First-principles data

Task: estimate the r²SCAN result for vacancy-mediated migration of Pd in titanium tantalum nitride (TiTaN<sub>2</sub>) (space group I4<sub>1</sub>/amd) (ordered compound, not a random alloy, X_N–V_N pair (X = migrating atom)) (remark: this method missed its lab check; diffusion in real samples may be far faster).
Answer: activation energy of diffusion with equilibrium vacancies, referenced to N<sub>2</sub> 4.46 eV

Task: estimate the binary-encounter-Bethe (BEB) theory on G0W0 levels//ωB97X-D3(BJ) result for gaseous TaH (name: tantalum monohydride) (remark: not checked against measurements; a ground state's spin is unsure).
Answer: maximum total EI cross section 8.09 Å² and electron energy at the ionization cross section maximum 48 eV

Q: What does LAK on r2SCAN geometries give for an H atom (of a hydroxyl; nearest O at 0.979 and 1.96 Å; its O has Zn at 2.06 Å (which has 4 O), Zn at 2.07 Å (4 O), In at 2.18 Å (6 O)) at interstitial H (charge +1; as a hydroxyl; nearest metals Zn at 2.3 Å, Zn at 2.5 Å, Zn at 2.5 Å, Zn at 2.5 Å and In at 2.6 Å) in a-In-Zn-O (cation ratio In:Zn = 1:3) (remark: such values missed their lab check, which had only other elements; a learned potential made the glass)?
A: The ²H quadrupole coupling C_Q (eQV_zz/h) is 0.250 MHz and the quadrupole asymmetry parameter η is 0.06.

Task: estimate the DD-PBE0 on HSE06 geometries result for F on O's site next to P on Si's site in ZrSiO4 (space group I41/amd) (charge -1, spin 1/2, about C1 symmetry, nucleus: Si with 4 O at 1.60 to 1.63 Å, 3.65 Å from the atom with the most spin) (remark: this charge is never the stable one; the isotropic part lacks core polarization).
Answer: isotropic hyperfine constant a(²⁹Si) -10.2 MHz and anisotropic part b of the silicon-29 hyperfine interaction (where A∥ = a + 2b) -0.56 MHz

Q: What does ωB97X-D3(BJ) give for the transition state for the gas-phase protolysis reaction WO(OH)2Cl2 + H2O → WO(OH)3Cl + HCl (S = 0 pathway)?
A: The breaking tungsten–chlorine bond distance is 2.97 Å, the W-Cl Mayer bond order (breaking bond) is 0.31, the breaking hydrogen–oxygen bond distance is 1.39 Å, the H-O Mayer bond order (breaking bond) is 0.28, the bond-forming W···O distance is 2.02 Å and the W–O Mayer bond order (forming bond) is 0.77.

Task: estimate the RPBE on r2SCAN geometries result for vacancy-mediated migration of Al in ruthenium monosilicide (space group Pm-3m) (at a Ru lattice site with a paired Ru vacancy, rich limits bounded by the pure elements or by spontaneously forming vacancies, no competing compounds included) (remark: the same calculation in r2SCAN missed its lab check; may not be converged with the cell's size; an upper bound; diffusion in real samples may be far faster).
Answer: activation energy of diffusion with equilibrium vacancies, Ru-rich 4.38 eV and activation energy of diffusion with equilibrium vacancies, Si-rich 3.91 eV

Task: estimate the r²SCAN result for Zr_Ti in a-Ru<sub>50</sub>Ti<sub>50</sub> (averaged over sites) (remark: not checked against measurements; a learned potential made the glass; some hops don't start from their lowest state; only 1 site gave a value; sites were chosen for an easy hop of the host's atom).
Answer: attractive interaction energy with a neighbouring Ti vacancy (negative if repulsive) 0.01 eV and activation barrier for a jump into an adjacent vacant Ti site 0.34 eV

Q: What does r2SCAN on HSE06 geometries give for a defect pair of O on a lattice site and Be on a lattice site in carbon (space group Fd-3m) (charge +1, spin 1/2, about Cs symmetry, nucleus: O with 3 C at 1.59 to 1.61 Å and 1 Be at 1.64 Å, part of the defect, 2.73 Å from the atom with the most spin) (remark: in a test radical the isotropic part was over 25% off the all-electron value)?
A: The a<sub>iso</sub>(¹⁷O) is 1.45 MHz and the electron–nuclear dipolar coupling constant T for ¹⁷O (A∥ = A<sub>iso</sub> + 2T) is -1.35 MHz.